Calculated properties

Task: estimate the rev-vdW-DF2 result for the decomposition of adsorbed cyclo[CH(SiCl3)CHCHCHCH] to adsorbed cyclo[CH(SiCl2)CHCHCHCH] and adsorbed Cl on Si-terminated IrSi(011) (cell axes b < a < c) (remark: the barrier may be too low, as DFT didn't follow the whole path).
Answer: breaking Si-Cl bond distance at the TS 2.86 angstrom, imaginary frequency of the transition state (magnitude, rigid slab) 89 cm^-1, q_ads(TS), net Bader charge -1.15 e and ZPVE correction to the forward barrier height -0.05 eV

Task: estimate the rev-vdW-DF2 result for the formation of SiCl2SiCl3* and an adsorbed chlorine atom from Si2Cl6* on silicon-terminated C49-type TiSi2(021) (Miller indices for a < c < b).
Answer: breaking Si-Cl bond distance at the TS 2.29 angstrom, imaginary frequency of the transition state (magnitude, rigid slab) 41 cm^-1, q_ads(TS), net Bader charge -0.44 e and ZPVE correction to the forward barrier height -0.03 eV

Q: What does rev-vdW-DF2 give for cleavage of chlorine from surface-bound SiCl3CH3, with SiCl2CH3 and Cl both staying adsorbed, on tetragonal WSi2(112) terminated by silicon?
A: The breaking Si-Cl bond distance at the TS is 2.20 angstrom, the imaginary frequency of the transition state (magnitude, rigid slab) is 65 cm^-1, the q_ads(TS), net Bader charge is -0.36 e and the ZPVE correction to the forward barrier height is -0.03 eV.

Task: estimate the rev-vdW-DF2 result for the reaction SiCl2N(CH3)2* → SiClN(CH3)2* + Cl* on Si-terminated NiSi2(111).
Answer: breaking Si-Cl bond distance at the TS 2.49 angstrom, imaginary frequency of the transition state (magnitude, rigid slab) 83 cm^-1, q_ads(TS), net Bader charge -0.62 e and ZPVE correction to the forward barrier height 0.00 eV

Q: What does rev-vdW-DF2 give for the reaction SiCl3N(CH3)2* → SiCl2N(CH3)2* + Cl* on Ni/Si-terminated NiSi(111) (remark: the saddle is mainly another motion than the bond's breaking)?
A: The breaking Si-Cl bond distance at the TS is 2.10 angstrom, the imaginary frequency of the transition state (magnitude, rigid slab) is 68 cm^-1, the q_ads(TS), net Bader charge is -0.38 e and the ZPVE correction to the forward barrier height is -0.02 eV.

Task: estimate the rev-vdW-DF2 result for the reaction SiH2Cl* → SiH2* + Cl* on Mo/Si-terminated tetragonal MoSi2(110).
Answer: breaking Si-Cl bond distance at the TS 2.25 angstrom, imaginary frequency of the transition state (magnitude, rigid slab) 29 cm^-1, q_ads(TS), net Bader charge -0.43 e and ZPVE correction to the forward barrier height -0.02 eV

Q: What does rev-vdW-DF2 give for SiClCH3(ads) → SiCH3(ads) + Cl(ads) on Si-terminated CoSi2(111)?
A: The breaking Si-Cl bond distance at the TS is 3.47 angstrom, the imaginary frequency of the transition state (magnitude, rigid slab) is 34 cm^-1, the q_ads(TS), net Bader charge is -0.37 e and the ZPVE correction to the forward barrier height is -0.02 eV.

Task: estimate the rev-vdW-DF2 result for the reaction SiHCl3* → SiHCl2* + Cl* on Co(0001) (remark: it probably has a faster way to split; the saddle is mainly another motion than the bond's breaking; a reactant or product has no intact minimum; further bonds break past the saddle).
Answer: breaking Si-Cl bond distance at the TS 2.10 angstrom, imaginary frequency of the transition state (magnitude, rigid slab) 155 cm^-1, q_ads(TS), net Bader charge -0.21 e and ZPVE correction to the forward barrier height -0.02 eV

Q: What does rev-vdW-DF2 give for the reaction SiCl(CH3)2* → Si(CH3)2* + Cl* on Ru(0001)?
A: The breaking Si-Cl bond distance at the TS is 2.58 angstrom, the imaginary frequency of the transition state (magnitude, rigid slab) is 68 cm^-1, the q_ads(TS), net Bader charge is 0.03 e and the ZPVE correction to the forward barrier height is -0.03 eV.

Task: estimate the rev-vdW-DF2 result for dissociation of adsorbed SiHCl into adsorbed SiH and an adsorbed Cl atom on Ni-terminated δ-Ni2Si(100) (axes b < a < c).
Answer: breaking Si-Cl bond distance at the TS 2.79 angstrom, imaginary frequency of the transition state (magnitude, rigid slab) 82 cm^-1, q_ads(TS), net Bader charge 0.02 e and ZPVE correction to the forward barrier height -0.02 eV

Task: estimate the rev-vdW-DF2 result for the reaction SiCl3OCH3* → SiCl2OCH3* + Cl* on Si-terminated TaSi2(10-12).
Answer: breaking Si-Cl bond distance at the TS 2.19 angstrom, imaginary frequency of the transition state (magnitude, rigid slab) 84 cm^-1, q_ads(TS), net Bader charge -0.25 e and ZPVE correction to the forward barrier height -0.03 eV

Task: estimate the rev-vdW-DF2 result for the reaction SiClF3* → SiF3* + Cl* on Si-terminated PtSi(011) (axes b < a < c).
Answer: breaking Si-Cl bond distance at the TS 2.19 angstrom, imaginary frequency of the transition state (magnitude, rigid slab) 49 cm^-1, q_ads(TS), net Bader charge -0.28 e and ZPVE correction to the forward barrier height -0.03 eV

Q: What does rev-vdW-DF2 give for the reaction SiCl* → Cl* + Si* on Si-terminated ZrSi2(021) (axes c < a < b)?
A: The breaking Si-Cl bond distance at the TS is 2.58 angstrom, the imaginary frequency of the transition state (magnitude, rigid slab) is 115 cm^-1, the q_ads(TS), net Bader charge is -0.46 e and the ZPVE correction to the forward barrier height is -0.02 eV.

Q: What does rev-vdW-DF2 give for the elementary step SiCl2F2* → SiClF2* + Cl* at the Co/Si-terminated (100) surface of CoSi (remark: DFT didn't follow the whole path)?
A: The breaking Si-Cl bond distance at the TS is 2.13 angstrom, the imaginary frequency of the transition state (magnitude, rigid slab) is 109 cm^-1, the q_ads(TS), net Bader charge is -0.19 e and the ZPVE correction to the forward barrier height is -0.02 eV.

Q: What does rev-vdW-DF2 give for the dissociation of adsorbed SiCl into adsorbed Cl and Si on W(110) (remark: the saddle is mainly another motion than the bond's breaking)?
A: The breaking Si-Cl bond distance at the TS is 2.17 angstrom, the imaginary frequency of the transition state (magnitude, rigid slab) is 75 cm^-1, the q_ads(TS), net Bader charge is -0.41 e and the ZPVE correction to the forward barrier height is -0.01 eV.